{"compound": "zinc blende Zn0.67Mg0.33O with Sn on 4.17% of the cation sites and compensating vacancies on 4.17% of the cation sites", "system": "stress-free, one quasi-random Zn28Mg16Sn2O48 cell", "method": "r2SCAN+rVV10", "remark": "not checked against measurements", "unit-cell parameter a [Å]": 4.568}
{"compound": "layered hexagonal phase of GaN containing calcium at 16.7% and hafnium at 16.7% of the cation sites, constrained to stay flat", "system": "pinned to the wurtzite polymorph's (0001) surface mesh, biaxial in-plane strain of +2%, cation disorder from a single Ga₃₂Ca₈Hf₈N₄₈ SQS", "method": "DFT (LDA)", "remark": "not checked against measurements", "unit-cell parameter a [Å]": 3.384, "unit-cell dimension along the c axis [Å]": 4.756}
{"compound": "sphalerite-structure AlN:(Sr,Si) with 4.17 at.% Sr and 4.17 at.% Si relative to all cations", "system": "cell and ions relaxed to zero stress, single Al₄₄Sr₂Si₂N₄₈ SQS cell", "method": "r2SCAN+rVV10", "remark": "not checked against measurements", "unit-cell parameter a [Å]": 4.403}
{"compound": "sphalerite-structure GaN:(Li,Ti) with 8.33 at.% Li and 16.7 at.% Ti relative to all cations", "system": "cell and ions relaxed to zero stress, single Ga₃₆Ti₈Li₄N₄₈ SQS cell", "method": "DFT-PBEsol", "remark": "not checked against measurements", "unit-cell parameter a [Å]": 4.517}
{"compound": "perovskite SrZrO₃ with 2 Sc substituting for Zr and 1 O vacancy per 8 formula units", "system": "min-energy config. found, stress = 0, SG Pm, axes apc ≤ bpc ≤ cpc", "method": "r2SCAN+rVV10", "remark": "not checked against measurements", "cell parameter a [Å]": 4.085, "b [Å]": 4.089, "length of lattice vector c [Å]": 4.096, "volume per formula unit [Å3]": 68.41, "average inter-octahedral bond angle at the shared anions [degrees]": 156.4, "maximum deviation of the cell angles from 90° [degrees]": 0.3}
{"compound": "(Li, Sc)-codoped ZnO in the rocksalt structure (4.17% and 4.17% of cation sites, respectively)", "system": "cell and ions relaxed to zero stress, single Zn₄₄Li₂Sc₂O₄₈ SQS cell", "method": "r2SCAN+rVV10", "remark": "not checked against measurements", "unit-cell parameter a [Å]": 4.258}
{"compound": "anatase TiO2 with 1 Y for Ti and 1 V for Ti in 16 formula units", "system": "lowest arrangement found, stress-free, space group P1, the ideal anatase cell's axes a ≤ b", "method": "DFT-PBEsol", "remark": "not checked against measurements", "cell parameter a [Å]": 3.778, "b [Å]": 3.793, "length of lattice vector c [Å]": 9.733, "volume per formula unit [Å3]": 34.87, "maximum deviation of the cell angles from 90° [degrees]": 0.6}
{"compound": "wurtzite-type ZnS with magnesium substituted on 33.3% of the cation sites", "system": "cell and ions relaxed to zero stress, single Zn₃₂Mg₁₆S₄₈ SQS cell", "method": "DFT (LDA)", "remark": "not checked against measurements", "unit-cell parameter a [Å]": 3.816, "unit-cell dimension along the c axis [Å]": 6.229}
{"compound": "zinc-blende AlN doped with 12.5% Mg on the cation sublattice and compensated by 4.17% vacancies on the N sublattice", "system": "cell and ions relaxed to zero stress, single Al₄₂Mg₆N₄₆ SQS cell", "method": "DFT-r2SCAN", "remark": "not checked against measurements", "unit-cell parameter a [Å]": 4.427}
{"compound": "S-for-anion substituted Pca21 HfO₂, 6.25% of the anion sites", "system": "unstrained Hf₃₂O₆₀S₄ supercell", "method": "r2SCAN+rVV10", "remark": "not checked against measurements", "unit-cell parameter a [Å]": 5.286, "lattice parameter b [Å]": 5.101, "unit-cell dimension along the c axis [Å]": 5.064}
{"compound": "perovskite-phase SrZrO₃ with 1 lanthanum and 1 sodium co-substituted for strontium in every 8 formula units", "system": "min-energy config. found, stress = 0, SG Pm, axes apc ≤ bpc ≤ cpc", "method": "DFT (LDA)", "remark": "not checked against measurements", "cell parameter a [Å]": 4.044, "b [Å]": 4.045, "length of lattice vector c [Å]": 4.052, "volume per formula unit [Å3]": 66.27, "average inter-octahedral bond angle at the shared anions [degrees]": 153.1, "maximum deviation of the cell angles from 90° [degrees]": 0.7}
{"compound": "rutile TiO₂ with 2 Ti replaced by Y and 1 oxygen vacancy in a supercell of 8 formula units", "system": "fully strained (110) epilayer on MoO₂, lowest-energy configuration sampled, SG P1, axes as in ideal rutile, a ≤ b", "method": "r2SCAN+rVV10", "remark": "not checked against measurements; the rutile cell is partly reconstructed; functionals give different space groups; for one orientation of the dopants; the film keeps a shear from its dopants' order", "cell parameter a [Å]": 4.833, "b [Å]": 5.364, "length of lattice vector c [Å]": 2.786}
{"compound": "wurtzite AlN with Mg and Zr substituting for 25% and 25% of all cations, respectively, and confined to every second (0001) plane", "system": "unstrained Al₂₄Mg₁₂Zr₁₂N₄₈ supercell", "method": "DFT-PBEsol", "remark": "not checked against measurements", "unit-cell parameter a [Å]": 3.307, "unit-cell dimension along the c axis [Å]": 5.149}
{"compound": "perovskite SrHfO3 with 1 Bi for Sr and 1 K for Sr in 8 formula units", "system": "lowest arrangement found, stress-free, space group Pm, pseudocubic axes a ≤ b ≤ c", "method": "r2SCAN+rVV10", "remark": "not checked against measurements", "cell parameter a [Å]": 4.059, "b [Å]": 4.082, "length of lattice vector c [Å]": 4.083, "volume per formula unit [Å3]": 67.66, "average inter-octahedral bond angle at the shared anions [degrees]": 157.3, "maximum deviation of the cell angles from 90° [degrees]": 0.2}
{"compound": "B1-phase ZnO with Co occupying 16.7% of cation sites", "system": "cell and ions relaxed to zero stress, single Zn₄₀Co₈O₄₈ SQS cell", "method": "r2SCAN+rVV10", "remark": "not checked against measurements", "unit-cell parameter a [Å]": 4.251}
{"compound": "Ba/Hf co-doped CaTiO₃ perovskite (1 Ba replacing Ca and 1 Hf replacing Ti per 8 f.u.)", "system": "single stress-free SQS cell, P1, axes apc ≤ bpc ≤ cpc", "method": "DFT (LDA)", "remark": "not checked against measurements", "cell parameter a [Å]": 3.808, "b [Å]": 3.837, "length of lattice vector c [Å]": 3.844, "volume per formula unit [Å3]": 56.18}
{"compound": "BeSe", "space_group": "F4̄3m, cubic", "method": "RPBE", "a-axis lattice constant [Å]": 5.227, "lab value": "a = 5.14 Å (cF8)"}
{"compound": "layered hexagonal phase of Al₀.₆₇Sc₀.₃₃N containing magnesium at 4.17% and hafnium at 4.17% of the cation sites, constrained to stay flat", "system": "cell and ions relaxed to zero stress, single Al₂₈Sc₁₆Hf₂Mg₂N₄₈ SQS cell", "method": "r2SCAN+rVV10", "remark": "not checked against measurements", "unit-cell parameter a [Å]": 3.460, "unit-cell dimension along the c axis [Å]": 4.314}
{"compound": "perovskite SrTiO3 with 1 Na for Sr and 1 Nb for Ti in 8 formula units", "system": "one quasi-random cell, stress-free, space group Cm, pseudocubic axes a ≤ b ≤ c", "method": "r2SCAN+rVV10", "remark": "not checked against measurements", "cell parameter a [Å]": 3.900, "b [Å]": 3.906, "length of lattice vector c [Å]": 3.906, "volume per formula unit [Å3]": 59.50, "average inter-octahedral bond angle at the shared anions [degrees]": 169.9, "maximum deviation of the cell angles from 90° [degrees]": 0.1}
{"compound": "polar orthorhombic ZrO₂ (space group Pca2_1) with 6.25% of the cations replaced by Al and 3.12% of the anions replaced by H", "system": "cell and ions relaxed to zero stress, single Zr₃₀Al₂O₆₂H₂ SQS cell", "method": "DFT-PBEsol", "remark": "not checked against measurements", "unit-cell parameter a [Å]": 5.253, "lattice parameter b [Å]": 5.024, "unit-cell dimension along the c axis [Å]": 5.033}
{"compound": "Au₃Hf", "space_group": "Pmmn, orthorhombic", "system": "with lattice parameters ordered a < b", "method": "DFT-PBEsol", "a-axis lattice constant [Å]": 4.7871, "b [Å]": 5.9988, "length of lattice vector c [Å]": 4.8912}
{"compound": "a (110) superlattice of perovskite SrTiO3 and CaTiO3", "system": "3 and 1 cation planes in turn, stress-free, space group Pnc2, pseudocubic axes a ≤ b", "method": "r2SCAN+rVV10", "remark": "not checked against measurements", "cell parameter a [Å]": 3.870, "b [Å]": 3.870, "length of lattice vector c [Å]": 3.903, "volume per formula unit [Å3]": 58.45, "average inter-octahedral bond angle at the shared anions [degrees]": 165.4}
{"compound": "polar orthorhombic (Pca21) Hf0.5Zr0.5O2 with Tb on 18.8% of the cation sites and compensating vacancies on 4.69% of the O sites", "system": "stress-free, one quasi-random Hf13Zr13Tb6O61 cell", "method": "r2SCAN+rVV10", "remark": "not checked against measurements; the polar phase is strongly distorted; a more distorted form of the stress-free polar phase is lower", "unit-cell parameter a [Å]": 5.246, "lattice parameter b [Å]": 5.136, "unit-cell dimension along the c axis [Å]": 5.144}
{"compound": "Se-for-anion substituted Pca21 Hf₀.₅Zr₀.₅O₂, 1.56% of the anion sites", "system": "cell and ions relaxed to zero stress, single Hf₁₆Zr₁₆O₆₃Se SQS cell", "method": "DFT-PBEsol", "remark": "not checked against measurements", "unit-cell parameter a [Å]": 5.255, "lattice parameter b [Å]": 5.064, "unit-cell dimension along the c axis [Å]": 5.082}
{"compound": "magnesium-doped zinc blende BeO, 50 at.% on the cation sublattice", "system": "cell and ions relaxed to zero stress, single Be₂₄Mg₂₄O₄₈ SQS cell", "method": "DFT-r2SCAN", "remark": "not checked against measurements", "unit-cell parameter a [Å]": 4.182}
{"compound": "zinc blende GaN with Li on 8.33% of the cation sites and Si on 16.7% of the cation sites", "system": "stress-free, one quasi-random Ga36Si8Li4N48 cell", "method": "r2SCAN+rVV10", "remark": "not checked against measurements", "unit-cell parameter a [Å]": 4.433}
{"compound": "polar o-Hf₀.₂₅Zr₀.₇₅O₂ with 12.5% of the cations replaced by Sc and 3.12% of the O sites left vacant as compensation", "system": "cell and ions relaxed to zero stress, single Zr₂₁Hf₇Sc₄O₆₂ SQS cell", "method": "r2SCAN+rVV10", "remark": "not checked against measurements", "unit-cell parameter a [Å]": 5.226, "lattice parameter b [Å]": 5.053, "unit-cell dimension along the c axis [Å]": 5.092}
{"compound": "(Ca, Sn)-codoped GaN in the rocksalt structure (25% and 25% of cation sites, respectively)", "system": "cell and ions relaxed to zero stress, single Ga₂₄Ca₁₂Sn₁₂N₄₈ SQS cell", "method": "DFT (LDA)", "remark": "not checked against measurements", "unit-cell parameter a [Å]": 4.491}
{"compound": "Ca/Zr co-doped SrTiO₃ perovskite (2 Ca replacing Sr and 2 Zr replacing Ti per 8 f.u.)", "system": "single stress-free SQS cell, P1, axes apc ≤ bpc ≤ cpc", "method": "r2SCAN+rVV10", "remark": "not checked against measurements", "cell parameter a [Å]": 3.923, "b [Å]": 3.924, "length of lattice vector c [Å]": 3.964, "volume per formula unit [Å3]": 61.01}
{"compound": "layered hexagonal phase of GaN containing beryllium at 16.7% and titanium at 16.7% of the cation sites, constrained to stay flat", "system": "cell and ions relaxed to zero stress, single Ga₃₂Be₈Ti₈N₄₈ SQS cell", "method": "r2SCAN+rVV10", "remark": "not checked against measurements", "unit-cell parameter a [Å]": 3.251, "unit-cell dimension along the c axis [Å]": 4.647}
{"compound": "perovskite CaTiO₃ with 1 Ca replaced by Pb in a supercell of 8 formula units", "system": "zero stress, Pm, pseudocubic a ≤ b ≤ c", "method": "DFT-PBEsol", "remark": "not checked against measurements", "cell parameter a [Å]": 3.812, "b [Å]": 3.825, "length of lattice vector c [Å]": 3.832, "volume per formula unit [Å3]": 55.88}
{"compound": "rock salt AlN with Be on 18.8% of the cation sites and compensating vacancies on 6.25% of the N sites", "system": "stress-free, one quasi-random Al39Be9N45 cell", "method": "DFT (LDA)", "remark": "not checked against measurements", "unit-cell parameter a [Å]": 3.994}